1. SrBi2O6 (space group No. 162), point defect Ru_Bi, 25% Ru-doped: LDA (remark: doubtful: the moment doesn't fit the electron count, so bands are partly filled on this k-mesh) M_tot per cell 1.75 μB, largest local magnetic moment (spin contribution) 1.004 μB
2. Bi2Ge3O9 (space group No. 176), point defect W_Bi, 1-in-4 replacement: PBEsol M_tot per cell 3 μB
3. LuAlO3 (lutetium orthoaluminate) (space group No. 74), point defect Li_i[0], 40-atom simulation cell: r²SCAN+rVV10 M_tot per cell 1 μB, largest local magnetic moment (spin contribution) 0.119 μB
4. B1 lead monoselenide, point defect Mo_Pb, 1-in-16 replacement: TM (remark: doubtful: the moment doesn't fit the electron count, so bands are partly filled on this k-mesh) M_tot per cell 3 μB, largest local magnetic moment (spin contribution) 2.335 μB
5. ZrPtS3Se (space group No. 156), point defect Cl_S (site 3 of 3), 1-in-12 replacement: r²SCANh (remark: doubtful) M_tot per cell 0.500 μB, largest local magnetic moment (spin contribution) 0.083 μB
6. LiInP2O7 (lithium indium pyrophosphate) (space group No. 4), point defect Sn_In, 1-in-4 replacement: r2SCAN M_tot per cell 1 μB, largest local magnetic moment (spin contribution) 0.257 μB
7. TaVO5 (space group No. 85), point defect W_Ta, 1-in-4 replacement: PBEsol (remark: doubtful) M_tot per cell 0.091 μB, largest local magnetic moment (spin contribution) 0.012 μB
8. monoclinic strontium cobalt tungstate, point defect Mo_W, 1-in-4 replacement: WC M_tot per cell 12 μB, largest local magnetic moment (spin contribution) 2.558 μB
9. pyrite-type tin(IV) oxide, point defect Mn_Sn, 1-in-16 replacement: r2SCAN M_tot per cell 3 μB, largest local magnetic moment (spin contribution) 2.758 μB
10. MgHgZn2Te4 (space group No. 82), point defect Ga_Zn (site 1 of 2), 1-in-8 replacement: LDA (remark: doubtful) M_tot per cell 0.037 μB, largest local magnetic moment (spin contribution) 0.006 μB
11. delafossite CuAlO2 (space group R-3m), Be substituting for Al, 1 in 7: r2SCAN M_tot per cell 1 μB, largest local magnetic moment (spin contribution) 0.142 μB
12. LiScRhSb (space group No. 216), point defect Rh_Li[0], 64-atom simulation cell: r²SCAN+D3(BJ) M_tot per cell 2 μB, largest local magnetic moment (spin contribution) 0.817 μB
13. Sc3In2AlN6 (space group P2/m), neutral In vacancy, 24-atom cell: r2SCAN (remark: doubtful: the moment doesn't fit the electron count, so bands are partly filled on this k-mesh) M_tot per cell 2.881 μB, largest local magnetic moment (spin contribution) 0.486 μB
14. Y3Sc5N8 (space group No. 12), point defect Vac_Sc[0] (site 1 of 3), 32-atom simulation cell: r2SCAN (remark: doubtful: the moment doesn't fit the electron count, so bands are partly filled on this k-mesh) M_tot per cell 2.804 μB, largest local magnetic moment (spin contribution) 0.466 μB
15. CaMg2S3 (space group P-3m1), neutral Ca vacancy, 24-atom cell: TASK (remark: doubtful: the moment doesn't fit the electron count, so bands are partly filled on this k-mesh) M_tot per cell 1.822 μB, largest local magnetic moment (spin contribution) 0.151 μB
16. La3GaO6 (space group Cmc21), H substituting for O (site 1 of 4), 1 in 24: r2SCAN M_tot per cell 1 μB, largest local magnetic moment (spin contribution) 0.087 μB
17. wolframite-type scandium orthotantalate, point defect Te_Sc, 1-in-8 replacement: PBEsol M_tot per cell 1 μB, largest local magnetic moment (spin contribution) 0.216 μB
18. Ni2SiO4 (dinickel orthosilicate) (space group No. 227), point defect Rh_Ni, 1-in-16 replacement: BEEF-vdW M_tot per cell 29 μB, largest local magnetic moment (spin contribution) 1.572 μB
19. CuInCr4Se8 (space group No. 119), point defect As_Se (next to 3 Cr and 1 Cu), 1-in-16 replacement: HSE06 M_tot per cell 22.97 μB, largest local magnetic moment (spin contribution) 3.098 μB
20. Ga6AlN7 (space group No. 119), point defect C_N (site 2 of 4), 14.3% C-doped: r²SCAN+rVV10 (remark: doubtful) M_tot per cell 0.429 μB, largest local magnetic moment (spin contribution) 0.284 μB
21. Li2AgBiCl6 (space group No. 146), point defect Si_Bi, 1-in-4 replacement: r2SCAN M_tot per cell 1 μB, largest local magnetic moment (spin contribution) 0.352 μB
22. 4H-ZnS (space group P63mc), Sb substituting for S (site 2 of 2), 1 in 16: PBEsol (remark: doubtful: the moment doesn't fit the electron count, so bands are partly filled on this k-mesh) M_tot per cell 0.556 μB, largest local magnetic moment (spin contribution) 0.134 μB
23. GdCuCd (space group No. 157), point defect Zn_Cu (6-fold site), 1-in-9 replacement: r2SCAN (remark: doubtful) M_tot per cell 69.83 μB
24. GaSi3C3N (space group No. 6), point defect Vac_Ga[0], 32-atom simulation cell: r2SCAN M_tot per cell 2.969 μB, largest local magnetic moment (spin contribution) 0.511 μB
25. Mg6CoSn2 (space group No. 189), point defect Sn_Mg[0] (13-fold site), 27-atom simulation cell: vdW-DF-cx (remark: doubtful) M_tot per cell 1.549 μB
26. Rh2Pd13 (space group No. 2), point defect Au_Rh, 1-in-4 replacement: OFR2 (remark: doubtful: a missing or small moment may come from starting with too little spin, or none) M_tot per cell 0.013 μB, largest local magnetic moment (spin contribution) 0.006 μB
27. ZrO2 (space group P42/nmc), Ag substituting for Zr, 12.5% Ag: PBEsol M_tot per cell 1 μB, largest local magnetic moment (spin contribution) 0.275 μB
28. Li3NbO4 (trilithium niobate) (space group No. 217), point defect Ge_Nb, 1-in-4 replacement: r2SCAN M_tot per cell 1 μB, largest local magnetic moment (spin contribution) 0.215 μB
29. Fr2BeSe2 (space group No. 72), point defect Cu_Be, 1-in-6 replacement: PBEsol M_tot per cell 1 μB, largest local magnetic moment (spin contribution) 0.281 μB
30. In8P3As5 (space group No. 156), point defect Vac_As[0] (site 4 of 5), 48-atom simulation cell: LDA (remark: doubtful) M_tot per cell 0.320 μB, largest local magnetic moment (spin contribution) 0.052 μB
31. monoclinic indium orthotantalate, point defect Lu_Ta, 1-in-4 replacement: r²SCAN+rVV10 M_tot per cell 2 μB, largest local magnetic moment (spin contribution) 0.662 μB
32. Mg2SiO4 (dimagnesium silicate) (space group No. 164), point defect Ga_Mg (site 1 of 2), 1-in-12 replacement: GAM M_tot per cell 1 μB, largest local magnetic moment (spin contribution) 0.472 μB